tetragonal yttrium niobate (I4$_{1}$/a)
functional: PBEsol
formation enthalpy: -3.3 eV per atom

ScFeTa$_{2}$O$_{8}$ (Imm2)
functional: PBE
remark: doubtful
effective mass of electrons: 2.12 m_0

YScGaN$_{3}$ (Imm2), (001) plane strained biaxially by +1.5%
functional: PBEsol
longest Y–neighbour distance in the first coordination sphere: 2.375 Å
perpendicular strain ε$_{⊥}$ along the (001) normal: -0.786 %

ZnBi$_{2}$S$_{4}$, two-dimensional (2D) nanosheet
functional: LDA
conduction band minimum below the vacuum level: 5.3 eV